Calculated properties

amorphous indium gallium zinc oxide with an atomic ratio of In:Ga:Zn = 4:2:3, In atom (neighbours O at 2.15, 2.17 and 2.18 Å; H at 1.96 Å; nearest metal In at 2.99 Å; 1.79 Å from the defect) with the most spin in its sphere at an O vacancy holding one H (charge 0; as H on metal; the missing O was bonded to 2 In and 1 Zn; nearest metals In at 1.8 Å, Zn at 2.0 Å, In at 2.2 Å, In at 3.5 Å and Ga at 3.5 Å)
functional: HSE06 on r2SCAN geometries
remark: not checked against measurements; a learned potential made the glass; it may ionize in a larger cell; this method's Ga and In couplings were 30 to 70% too small in two measured radicals; the isotropic part lacks core polarization; this form is never the stable one in HSE06
A_iso(¹¹⁵In): 2509 MHz
¹¹⁵In hyperfine coupling tensor principal component (smallest in magnitude): 2430 MHz
principal value of A(¹¹⁵In) with the second-largest magnitude: 2442 MHz
¹¹⁵In HFCC (largest-magnitude principal component): 2656 MHz

N2H4* → 2 NH2* on F-precovered Mo(110) (10.7 F/nm²), A = 1.12 nm²
functional: harmonic transition-state theory on optB88-vdW//rev-vdW-DF2
remark: the same calculation in rev-vdW-DF2 missed its lab check on clean surfaces' barriers; the layer has a lower arrangement that the search missed; any barrier to entering the layer is left out
common logarithm of the reaction probability per surface collision from the gas phase at 300 °C, layer blocking not included: 0.0